MnFeCo6 [P4/mmm] / PBE (remark: doubtful: it includes the strain energy of another functional's geometry) / enthalpy of formation: 0.08 eV/atom
rock salt tin antimonide [Fm-3m] / PBEsol / enthalpy of formation: -0.03 eV/atom
Cd2InN [Cmcm] / LDA (remark: doubtful: it relaxed to a cell whose proportions differ from the given one's by over 8%) / enthalpy of formation: 0.17 eV/atom
ordered Cd2Sn0.5Si0.5O4 [F-43m] / SevenNet-l3i5 (machine-learned potential) / enthalpy of formation: -1.45 eV/atom
Pb3Hg2S5 [C2/m] / PBEsol / enthalpy of formation: -0.33 eV/atom
lithium nitride hydride (Li4NH) [I41/a] / PBE / enthalpy of formation: -0.41 eV/atom
InGaNSb [Pmm2] / LAK (remark: doubtful: it includes the strain energy of another functional's geometry) / enthalpy of formation: 0.02 eV/atom
PbLa2ZrO6 [P21/c] / LDA (remark: doubtful: it includes the strain energy of another functional's geometry) / enthalpy of formation: -3.16 eV/atom